DFT results

r2SCAN on HSE06 geometries run on monoclinic hafnium(IV) oxide in P21/c, No. 14, complex formed by a vacancy on the hafnium sublattice and a tungsten dopant on a hafnium site, charge -1, spin 1/2, about C1 symmetry, nucleus: O with 3 Hf at 2.05 to 2.15 Å, 2.57 Å from the atom with the most spin (remark: this charge is never the stable one; in a test radical the isotropic part was over 25% off the all-electron value) finished: isotropic hyperfine parameter a for ¹⁷O = -17.6 MHz, anisotropic ¹⁷O hyperfine coupling constant b (A∥ = a + 2b) = -13.8 MHz
r2SCAN on HSE06 geometries run on baddeleyite (zirconium(IV) oxide), complex formed by an yttrium dopant on a zirconium site and a carbon dopant on an oxygen site, charge 0, spin 1/2, on the O site with 3 Zr at a mean 2.09 Å, about C1 symmetry, nucleus: O with 1 C at 1.44 Å and 3 Zr at 2.24 to 2.26 Å, 1.44 Å from the atom with the most spin (remark: in a test radical the isotropic part was over 25% off the all-electron value) finished: isotropic hyperfine parameter a for ¹⁷O = -20.4 MHz, anisotropic ¹⁷O hyperfine coupling constant b (A∥ = a + 2b) = -11.5 MHz
hybrid DFT (HSE06) run on sapphire (aluminum(III) oxide), complex formed by a nitrogen dopant on an oxygen site and a germanium dopant on an aluminum site, charge -1, spin 1/2, about C1 symmetry, nucleus: O with 3 Al at 1.81 to 1.94 Å and 1 Ge at 2.20 Å, 2.2 Å from the atom with the most spin (remark: this charge is never the stable one) finished: isotropic hyperfine parameter a for ¹⁷O = -47.1 MHz, anisotropic ¹⁷O hyperfine coupling constant b (A∥ = a + 2b) = -8.48 MHz, ¹⁷O quadrupolar coupling constant CQ = 2.14 MHz, η = 0.49, spin density integrated over the atom's Voronoi cell = 0.054 electrons, net s-electron spin within the atom's projector augmented-wave sphere = 0.005 electrons